DFT results

Zn2OS in I-42d, N on O's site
functional: HSE06
charge-state transition level (0/-) referenced to the VBM: 0.85 eV
charge-state transition level (0/-) under the CBM: 1.71 eV

GaAs (gallium arsenide), defect pair of a gallium-on-arsenic antisite defect and a gallium-on-arsenic antisite defect (Ga$_{As}$–Ga$_{As}$)
functional: HSE06
charge-state transition level (-/2-) referenced to the VBM: 0.55 eV
charge-state transition level (-/2-) under the CBM: 0.80 eV

Ba$_2$SiSe$_4$ in P2$_1$/m, vanadium-for-silicon substitution
functional: r2SCAN+rVV10 with HSE06 band edges
charge-state transition level (+/0) referenced to the VBM: 1.20 eV
charge-state transition level (+/0) under the CBM: 2.05 eV
charge-state transition level (0/-) referenced to the VBM: 1.71 eV
charge-state transition level (0/-) under the CBM: 1.54 eV
charge-state transition level (-/2-) referenced to the VBM: 2.98 eV
charge-state transition level (-/2-) under the CBM: 0.27 eV

CdZn$_3$S$_4$ in P$\bar{4}$3m, sulfur-on-cadmium antisite defect (S$_{Cd}$)
functional: HSE06
remark: further charges may be stable
charge-state transition level (3+/2+) referenced to the VBM: 0.06 eV
charge-state transition level (3+/2+) under the CBM: 2.88 eV
charge-state transition level (2+/+) referenced to the VBM: 0.14 eV
charge-state transition level (2+/+) under the CBM: 2.80 eV
charge-state transition level (+/0) referenced to the VBM: 0.87 eV
charge-state transition level (+/0) under the CBM: 2.07 eV